Task: estimate the r2SCAN result for substitutional sodium on the gallium site (Na_Ga) in β-Ga2O3 (Ga_oct site, defect charge -2).
Answer: Na off-site displacement Δr 0.04 Å

Task: estimate the r2SCAN result for substitutional sodium on the silicon site (Na_Si) in 3C-CSi (neutral charge state, spin magnetic moment 3 μ_B).
Answer: Na off-site displacement Δr 0.02 Å

Task: estimate the r2SCAN result for sodium at a substitutional site (Na_C) in cubic diamond (C) (neutral charge state, spin magnetic moment 3 μ_B).
Answer: Na off-site displacement Δr 0.02 Å